Calculated properties

| Compound | Space group | System | Method | Density of states within about 0.4 eV of the Fermi level [states/eV per atom] |
|---|---|---|---|---|
| ZrTiSe$_{4}$ | P2/m | $\mathrm{Nb_{Zr}}$ defect, 1 in 4 | HSE06+D3(BJ) | 0.254 |
| TaVW$_{4}$ | P4/mmm | $\mathrm{Ta_{V}}^{0}$ defect, 24-atom cell | AM05 | 0.471 |